{"formula": "BaIrPtS5O", "sg": "P1", "xc": "r2SCAN", "remark": "doubtful: the cell and its end members may not have kept one structure", "energy of mixing from BaIrPtO6 and BaIrPtS6 in the P312 structure [meV/atom]": -37.92}